PbSiGe2 in P3m1 (+1.6% biaxial strain in the (0001) plane) was studied in PET-OMAD-S (machine-learned potential), where its cell volume per atom equals 26.6 Å^3/atom.
ordered SrZr0.5Ti0.5O3 in I4/m was studied in PBE (remark: doubtful: it includes the strain energy of another functional's geometry), where its ΔEf equals -3.19 eV/atom.